At the HSE06 ΔSCF on r2SCAN geometries level, an O atom (neighbours Ga at 1.83 Å (which has 4 O), Ga at 1.93 Å (4 O), Ga at 2.13 Å (5 O), Zn at 2.24 Å (4 O)) in amorphous Ga-Zn oxide (Ga:Zn = 5:1) (defect-free, quenched sample 1) (remark: not checked against measurements; a learned potential made the glass) shows a core-level O 1s binding-energy shift (relative to its element's mean in the defect-free film) of 0.35 eV.